hybrid DFT (HSE06) predicts that Ta incorporated on the Zr sublattice neighboring an O vacancy (TaZr–VO) in monoclinic ZrO₂ (charge 0, spin 1/2, on the O site with 4 Zr at a mean 2.21 Å, about C1 symmetry, nucleus: Zr with 6 O at 2.04 to 2.31 Å, 3.32 Å from the atom with the most spin) (remark: hardly checked against measurements for such a metal; the isotropic part is numerically unsure by about 3 MHz; the isotropic part lacks core polarization) has an a_iso(⁹¹Zr) of 8.57 MHz.